{"compound": "La5Sb4Te", "space_group": "No. 71", "method": "r²SCAN+rVV10", "mean Bader basin volume V_Bader of La [Å3]": 24.5, "mean Bader basin volume V_Bader of Sb [Å3]": 44.9, "mean Bader basin volume V_Bader of Te [Å3]": 43.8}
{"compound": "BeCdSi2P4", "space_group": "I-4", "method": "r²SCAN", "mean Bader basin volume V_Bader of Be [Å3]": 2.5, "mean Bader basin volume V_Bader of Cd [Å3]": 19.7, "mean Bader basin volume V_Bader of Si [Å3]": 8.9, "mean Bader basin volume V_Bader of P [Å3]": 27.8}
{"compound": "NaPb2IO6", "space_group": "P21/c", "method": "r²SCAN", "mean Bader basin volume V_Bader of Na [Å3]": 7.7, "mean Bader basin volume V_Bader of Pb [Å3]": 21.2, "mean Bader basin volume V_Bader of I [Å3]": 8.3, "mean Bader basin volume V_Bader of O [Å3]": 13.8}
{"compound": "KUSe2Cl", "space_group": "No. 11", "method": "r²SCAN+rVV10", "mean Bader basin volume V_Bader of K [Å3]": 21.5, "mean Bader basin volume V_Bader of U [Å3]": 20.7, "mean Bader basin volume V_Bader of Se [Å3]": 37.7, "mean Bader basin volume V_Bader of Cl [Å3]": 36.6}
{"compound": "Ca3MnSc3Se8", "space_group": "No. 166", "method": "r²SCAN", "mean Bader basin volume V_Bader of Ca [Å3]": 13.6, "mean Bader basin volume V_Bader of Mn [Å3]": 12.7, "mean Bader basin volume V_Bader of Sc [Å3]": 11.2, "mean Bader basin volume V_Bader of Se [Å3]": 34.0}
{"compound": "Y2VZnN", "space_group": "P4/mmm", "method": "r²SCAN", "mean Bader basin volume V_Bader of Y [Å3]": 16.2, "mean Bader basin volume V_Bader of V [Å3]": 18.2, "mean Bader basin volume V_Bader of Zn [Å3]": 28.9, "mean Bader basin volume V_Bader of N [Å3]": 13.8}
{"compound": "K2Sc2PuS6", "space_group": "No. 12", "method": "r²SCAN+rVV10", "mean Bader basin volume V_Bader of K [Å3]": 21.5, "mean Bader basin volume V_Bader of Sc [Å3]": 10.2, "mean Bader basin volume V_Bader of Pu [Å3]": 18.4, "mean Bader basin volume V_Bader of S [Å3]": 32.1}
{"compound": "Ba2Ag6ZnGa", "space_group": "No. 166", "method": "r²SCAN", "mean Bader basin volume V_Bader of Ba [Å3]": 30.0, "mean Bader basin volume V_Bader of Ag [Å3]": 25.4, "mean Bader basin volume V_Bader of Zn [Å3]": 18.5, "mean Bader basin volume V_Bader of Ga [Å3]": 17.8}